First-principles data

HSE06 hybrid DFT run on gallium phosphide, potassium interstitial (remark: this charge state isn't settled) finished: d_min(K–P), q = -1 = 2.65 Å